Calculated properties

Within OFR2, the H_i^{×} defect in RaHN (space group No. 107) (24-atom cell, from the pure elements) (remark: doubtful: it includes the strain energy of another functional's geometry) is found to have an E_f of 1.35 eV.